Simulation summary

| crystal | space group | functional | result | measured |
|---|---|---|---|---|
| orthorhombic CdCsGdSe3 | Cmcm | r²SCAN+D3 | spin moment of Gd 6.99 μB | - |
| cubic Laves phase Al2Gd | - | r²SCAN0 | spin moment of Gd 7.36 μB | - |
| orthorhombic CsGdHgSe3 | Cmcm | optB88-vdW | spin moment of Gd 6.88 μB | - |
| orthorhombic GdMnO3 | Pnma | HSE06 hybrid DFT | spin moment of Gd 6.87 μB; spin moment of Mn 3.29 μB | - |
| monoclinic B3Cd4GdO10 | Cm | r²SCAN+D3 | spin moment of Gd 6.84 μB | - |
| tetragonal GdRh2Si2 | I4/mmm | BEEF-vdW | spin moment of Gd 7.01 μB | - |
| double perovskite Ba2GdNbO6 | I4/m | r2SCAN meta-GGA | spin moment of Gd 6.84 μB | - |
| cubic GdPd3 | Pm-3m | revPBE+D3 | spin moment of Gd 6.93 μB | - |
| GdSi | Pnma | r²SCAN+rVV10 | spin moment of Gd 7.20 μB | - |
| hcp Gd | P63/mmc | vdW-DF-cx | spin moment of Gd 7.22 μB | ordered moment 6.44 μB (single crystal, for Gd, local 4f moment by spin density integration, below saturation at unstated measurement temperature, excludes conduction electron polarization, polarized neutron diffraction) |
| orthorhombic GdS3Sc | Pnma | rev-vdW-DF2 | spin moment of Gd 6.89 μB | - |
| orthorhombic GdO3Sc | Pnma | revPBE | spin moment of Gd 6.79 μB | - |
| tetragonal C2Gd | - | rVV10 | spin moment of Gd 6.81 μB | - |
| orthorhombic AlGdO3 | - | DFT (PBE) | spin moment of Gd 6.80 μB | ordered moment 6.1 μB (for Gd, below 0.83 of the Néel temperature, neutron diffraction) |
| hexagonal AgGdGe | P-62m | r2SCAN meta-GGA | spin moment of Gd 7.09 μB | - |
| cubic Gd2O3 | - | PBE0 | spin moment of Gd 6.88 μB | - |